First-principles data

Formula; Case; Method; d_min(C_ads···S_surf), nonbonded [Å]; Maximum adsorption-induced Ni–C bond length change [Å]
NiCp2 adsorbed on a free monolayer of MoS2; coverage 0.72 per nm², intact; r2SCAN+rVV10; 3.30; -0.010